1. Yb2O3 (ytterbium(III) oxide) (C2/m, No. 12): GGA-PBEsol Hubbard-I promotion energy of an f electron into empty conduction states 7.2 eV